Calculations on a Mo atom occupying a Nb lattice site in HfNbCN [#160] (1 in 7) with DFT (PBEsol) (remark: doubtful: it includes the strain energy of another functional's geometry) yield a substitutional energy of 1.48 eV.